r²SCAN gives Pb2Cu2F15 (P321) a density of 5.42 g/cm³, a cohesive energy of 3.08 eV/atom and a states at Fermi level of 0.45 per eV per atom. r²SCAN+rVV10 gives Ba₂HgAs₂ (Ibam) a density of 6.36 g/cm³, an energy above competing phases of 52 meV/atom and a cohesive energy of 3.30 eV/atom. r²SCAN+D4 gives antimony pentachloride (SbCl₅) (C2/m) a formation energy of -0.88 eV per atom. a learned potential, which relaxed it where DFT didn't gives CsKS (F4̄3m) a volume, as a learned potential alone relaxes it of 38.90 Å³ per atom, a formation energy, as a learned potential alone relaxes it of -1.188 eV per atom and an energy above rivals, as a learned potential alone relaxes it of 76 meV per atom. r²SCAN+rVV10 predicts that Ba2Sr2As2Te (R-3m) has a calculated least direct gap of 1.70 eV. r²SCAN gives Mg2FeRh5B2 (P4/mbm) a density of 8.42 g/cm³, an energy above competing phases of -49 meV/atom, a cohesive energy of 5.33 eV/atom and a states at Fermi level of 0.25 per eV per atom. r²SCAN predicts that Li3CaMg2N3 (R3m) has a density of 2.39 g/cm³, an energy above competing phases of 77 meV/atom and a cohesive energy of 3.44 eV/atom. r²SCAN predicts that EuMo₂Si₂C (P4/mmm) has a density of 7.11 g/cm³, an energy above competing phases of 7 meV/atom, a cohesive energy of 5.48 eV/atom and a states at Fermi level of 0.50 per eV per atom. r²SCAN+U gives CrSi₂O₆ (C2) a formation energy of -2.66 eV per atom. r²SCAN predicts that BaZnAl (P6̄m2) has a formation energy of -0.20 eV per atom. r²SCAN predicts that the (101̄0) facet of Cu₂Al₃ (P3̄m1) has a surface energy of 1.20 J/m². r²SCANh predicts that LiAs₅O₁₂ (Cm) has a density of 4.87 g/cm³.